Computed values

reduced-density amorphous InGaZnO4 (ρ = 5.53 g cm⁻³), Ga atom (bonded to 4 O; 2.54 Å from the defect) at interstitial H (charge -1; as H on metal; nearest metals Ga at 1.5 Å, Ga at 2.5 Å, Ga at 2.6 Å, Zn at 3.2 Å and Ga at 3.4 Å); DFT (r2SCAN) (remark: not checked against measurements; a learned potential made the glass; usually not the lowest form at this charge; includes a lasting rearrangement of the glass; without the cell's charged background, about 0.2 eV higher per unit of positive charge; with the core hole its sign may differ); Ga 1s binding energy shift without final-state effects, relative to the Ga average in the defect-free film: -0.49 eV; initial-state Ga 1s core-level binding energy shift relative to the same atom in the defect-free structure: -0.28 eV